Simulation summary

Formula & Symmetry & Theory & Hole mass (harmonic mean over directions) [m_e] \\
\hline
K2CdGeSe4 & No. 82 & rMS-RPBEl & 0.918 \\
Sr6SSe3Te2 & No. 12 & EV93 & 0.502 \\
ordered Ge0.5Sn0.5S & No. 38 & DFT-r2SCAN & 0.167 \\
SrAg2GeS2Se2 & C2 & DFT-r2SCAN & 0.392 \\